First-principles data

clean a-HfO$_{2}$ surface, bis(ethylcyclopentadienyl)ruthenium adsorbed, in-plane cell area 1.19 nm², pressure of the gas 10 Pa by transition-state theory on rev-vdW-DF2//r2SCAN+rVV10 (remark: this method missed its lab check on desorption; crowded by its periodic images; one patch of a glass that a learned potential made) -> log10 of the fractional coverage of physisorbed or chemisorbed intact molecules in equilibrium with the gas at 250 °C, not counting reactions -2.5